Task: estimate the HSE06 on r2SCAN+rVV10 geometries result for perovskite BaTiO3 with 1 Nb for Ti and 1 N for O in 8 formula units (lowest arrangement found, stress-free, space group Cm) (remark: not checked against measurements).
Answer: calculated band gap 3.26 eV

Task: estimate the PBEsol on HSE06 geometries result for W on Ga's site in zinc-blende GaP (F-43m) (charge +1, spin 1, about Td symmetry, nucleus: P with 4 Ga at 2.35 to 2.37 Å, 4.54 Å from the atom with the most spin, mean of 12 alike) (remark: the isotropic part lacks core polarization; in a test radical the isotropic part was over 25% off the all-electron value).
Answer: isotropic ³¹P hyperfine coupling a 1.92 MHz and axial ³¹P hyperfine coupling b (A∥ = a + 2b) -0.58 MHz

Task: estimate the DFT (LDA) result for rutile-phase TiO2 containing 1 La and 1 V in place of Ti atoms per 16 formula units (lowest arrangement found, stress-free, space group P1, the ideal rutile cell's axes a ≤ b) (remark: not checked against measurements; the rutile cell is partly reconstructed; the rutile cell can't hold a distortion that may lower it; undoped rutile TiO2 comes out much too soft; includes local shifts around the defects).
Answer: mean polar displacement of Ti along a 0.008 Å, mean polar displacement of Ti along b 0.026 Å and mean polar displacement of Ti along c 0.020 Å

Task: estimate the PW6B95-D3(BJ)//ωB97X-D3(BJ) result for the oxo-transfer reaction Ir(CH2CHCH2)(CO)3 + N2O → IrO(CH2CHCH2)(CO)3 + N2 in the gas phase (remark: the same calculation in ωB97M-V missed its lab check on transition metals' reaction enthalpies; a species has a lower, rearranged form).
Answer: reaction enthalpy at 298 K 13.5 kJ/mol

Task: estimate the PBEsol ΔSCF on r2SCAN+rVV10 geometries result for a Ru atom (bonded to 4 O) of intact adsorbed RuO4 on OH/H-terminated Si0.5Ge0.5(100) (OH on Si and H on Ge of each dimer, alternating sides along the row) (coverage 0.82 per nm²) (remark: its lab check passed, but had no case like this; one random arrangement of the alloy; its calibration, in a metal, may not carry over; at best metastable, as a reacted form is lower; a bond of the surface opens; less sure, as electrons probably drifted into a level that the hole pulls down; functionals disagree widely; less sure for a transition metal in a compound).
Answer: core-level Ru 3d5/2 binding energy (from the vacuum level of the adsorbate-free surface, calibrated to one measured line) 288.06 eV

Task: estimate the DFT-PBEsol result for the band of the skeletal bend at CH bonded to two C and Ru (mixed with the antisymmetric Ru-C stretch of CH bonded to two C and Ru; 2 modes per cell) at the reacting site after the step O-H* + RuCp2 → O-Ru(C5H5)* + CpH on (0001)-oriented α-Al2O3 with a hydroxylated surface (15.3 bridging OH sites/nm²) (1.4 nm² cell) (remark: such values missed their lab check in r2SCAN+rVV10; the product may have lower forms).
Answer: harmonic wavenumber (intensity-weighted mean) 563 cm-1

Q: What does optB88-vdW on rev-vdW-DF2 geometries give for an ordered monolayer of the amine C10H6F17N (R-NH2 → RNH2*, R = 1H,1H,2H,2H-perfluorodecyl) on bare Ta(110) (2.61 molecules per nm², 1 per cell) (remark: not checked against measurements)?
A: The reaction energy per molecule (from the uncoated surface and the gas, negative if favourable) is -2.23 eV.

Q: What does rev-vdW-DF2//r2SCAN+rVV10 give for the reaction NH2(surface) + 1/2 Br2(g) → Br(surface) + 1/2 N2(g) + H2(g) on GaN(0001) surface with 3/4 ML NH2 and 1/4 ML NH3 atop Ga, after substitution of Br for 1.0 NH2 per nm² (1.05 nm² cell) (remark: not checked against measurements; the polar slab has an unscreened field)?
A: The mean reaction energy (from zero up to this coverage) is -0.83 eV.

Task: estimate the DFT-r2SCAN result for heavily beryllium-doped AlP (F-43m, 1.5×10²¹ dopant atoms/cm³ on 6.25% of the aluminum sites) (periodic array of neutral dopants, at the undoped r2SCAN lattice, no spin-orbit coupling) (remark: not checked against measurements).
Answer: band velocity relative to the undoped band's (corrected for the array's band folding, at the Fermi surface) 1.01, spectral weight kept by the unfolded band (at the Fermi surface) 91 %, share of the band on Be (at the Fermi surface) 2.3 % and share of the band on the replaced atom before doping (at the Fermi surface) 1.1 %

Task: estimate the DD-r2SCAN result for N in an interstitial position in baddeleyite (ZrO2) (net spin 0 μB at charge -1 and 1 μB at charge -2) (remark: a lower electronic state was found; one charge is never the lowest (negative U); one vibration describes it poorly; from an extrapolated curve; such values missed their lab check).
Answer: Huang Rhys factor (charge -2, from the geometry of charge -1) 93

Q: What does harmonic transition-state theory on optB88-vdW//rev-vdW-DF2 give for Al(CH3)2Cl2* dissociating to Al(CH3)Cl2* + CH3* on Al/Cu-terminated η2 CuAl(001) in the b < c < a axis convention (remark: the same calculation in rev-vdW-DF2 missed its lab check on barriers)?
A: The log10 of the forward rate constant in s⁻¹ (200 °C) is 6.4, the log10 of the forward rate constant in s⁻¹ (300 °C) is 7.2, the log10 of the forward rate constant in s⁻¹ (400 °C) is 7.8 and the log10 of the backward rate constant in s⁻¹ (300 °C, per site at unit coverages) is 3.1.

Q: What does DFT-r2SCAN give for a Ga atom (bonded to 5 O; 3.78 Å from the defect) at an O vacancy holding one H (charge +1; as H on metal; the missing O was bonded to 1 In and 2 Ga; nearest metals Ga at 1.7 Å, In at 2.1 Å, Ga at 2.3 Å, Ga at 3.2 Å and Ga at 3.4 Å) in amorphous In-Ga-O with In:Ga = 1:5 (remark: such values missed their lab check; a learned potential made the glass)?
A: The quadrupole coupling C_Q of ⁷¹Ga is 14.5 MHz and the field-gradient asymmetry η is 0.25.

Task: estimate the r2SCAN+rVV10 result for the reaction H(g) + F* → HF(g) (abstraction by a radical) at a surface Si atom on F-passivated Si(111) (1.15 nm² cell) (remark: not checked against measurements).
Answer: adsorption energy before reaction (negative if bound) -0.05 eV, reaction energy (from the separated reactants to the adsorbed products, before desorption) -0.53 eV and desorption energy of the gaseous product 0.29 eV

Task: estimate the optB88-vdW//rev-vdW-DF2 result for the reaction Ni(iPr-amd)2* → Ni(iPr-amd)* + iPr-amd* on Al/Ni-terminated NiAl(110) precovered with 1.8 CH3CH(CH2)CH3 per nm² (1.64 nm² cell, iPr-amd: N,N'-diisopropylacetamidinate) (remark: the same calculation in rev-vdW-DF2 missed its lab check on clean surfaces' barriers; the barrier may be far too high, as the path may not begin at the reactant's lowest pose; the surface itself rearranges; the layer rearranges into a higher form than its reference, and a lower one may exist).
Answer: activation barrier from the adsorbed reactant 1.46 eV

Task: estimate the PBE0-D3(BJ)//ωB97X-D3(BJ) result for the protolytic elimination of HCl from SnHCl3 + H2 to form SnH2Cl2 in the gas phase (remark: the same calculation in ωB97M-V missed its lab check on activation energies).
Answer: activation enthalpy at 298 K (from separated reactants, singlet path) 169.3 kJ/mol

Q: What does r2SCAN with semicore states give for the 24 Ga atoms in amorphous Ga-Zn-O with Ga:Zn = 1:2 (defect-free, quenched sample 7) (remark: such values missed their lab check; a learned potential made the glass)?
A: The mean size of the quadrupole coupling C_Q of ⁷¹Ga (over all) is 15.8 MHz and the mean size of the quadrupole coupling C_Q of ⁷¹Ga (over the 23 bonded to 4 O) is 15.4 MHz.

Q: What does DFT-HSE06 give for O-site Cl in cubic Y2O3 (Ia-3, no. 206) (charge -1, spin 1, about C1 symmetry, nucleus: Y with 6 O at 2.23 to 2.38 Å, 3.47 Å from the atom with the most spin) (remark: hardly checked against measurements for such a metal; the orbital term is left out, and may be large; the isotropic part lacks core polarization)?
A: The isotropic ⁸⁹Y hyperfine coupling a is -8.58 MHz and the axial ⁸⁹Y hyperfine coupling b (A∥ = a + 2b) is -1.25 MHz.

Q: What does RPBE on r2SCAN geometries give for Re in solid solution in Ta2C (P-3m1, no. 164) (rich limits set by the pure elements or spontaneous vacancies, ignoring other compounds) (remark: the same calculation in r2SCAN missed its lab check; this route is in doubt)?
A: The equilibrium activation energy of diffusion by Ta vacancies, from its most stable site (Ta-rich) is 8.70 eV and the equilibrium activation energy of diffusion by Ta vacancies, from its most stable site (C-rich) is 7.71 eV.

Task: estimate the HSE06 on r2SCAN geometries result for Sn substituting for Zn at an undissociated basal screw dislocation in ZnO (P63mc, no. 186) (Burgers vector 1/3⟨11-20⟩, line along ⟨11-20⟩, core structure: shuffle set, in the middle of a six-membered ring, one defect per 12.9 Å of line) (remark: the same calculation in r2SCAN missed its lab check in Si; the core shifts or is rebuilt, so it depends on the defects' spacing).
Answer: binding energy to the dislocation (positive if they attract, Fermi level 0.03 eV above the valence band) 0.45 eV and binding energy to the dislocation (positive if they attract, Fermi level 2.46 eV above the valence band) 0.58 eV

Task: estimate the r2SCAN+rVV10//rev-vdW-DF2 result for the reaction Ru(C6H6)* → Ru(cyclo[CCHCHCHCHCH])* + H* on Ru/Si-terminated CsCl-type RuSi(110) precovered with 14.4 Si per nm² (0.97 nm² cell) (remark: the same calculation in rev-vdW-DF2 missed its lab check on clean surfaces' barriers; the surface itself rearranges; the barrier may be too low, as DFT didn't follow the whole path; it binds differently on the clean surface).
Answer: energy of the transition state less that on the clean surface, both relative to the gas -0.49 eV

Q: What does PW6B95-D3(BJ)//ωB97X-D3(BJ) give for the protolytic elimination of CH4 from B(CH3)(NH2)2 + NH3 to form B(NH2)3 in the gas phase?
A: The reaction enthalpy at 298 K is -75.1 kJ/mol.

Q: What does r2SCAN + defect scattering theory give for N in an interstitial position neighboring the Zr vacancy in Al3Zr (Pm-3m, no. 221) (remark: not checked against measurements)?
A: The residual resistivity in the dilute limit is 20.5 μΩ cm per at.%.

Q: What does RPBE on r2SCAN geometries give for B substituted at the W position in non-crystalline WSi2 (mean over sites) (remark: not checked against measurements; a learned potential made the glass; sites were chosen for an easy hop of the host's atom)?
A: The barrier to hop into a neighbouring W vacancy is 1.01 eV.

Task: estimate the r2SCAN+rVV10 on r2SCAN geometries result for one impact of a neutral 5 eV F atom on clean TiN(100) surface (incident along the normal, on a line that passes 1.08 Å from N at the top and 1.12 Å from Ti 0.2 Å below the top, slab at 0 K, at the moment of the greatest force on the projectile) (remark: not checked against measurements; one trajectory, not a mean).
Answer: potential energy (relative to the slab at rest and the projectile far away) 1.85 eV